Simulation summary

compound, space group, method, calculated bandgap energy Eg from HISS [eV]
TiLa₂N₃, C2/c, HISS, 0.00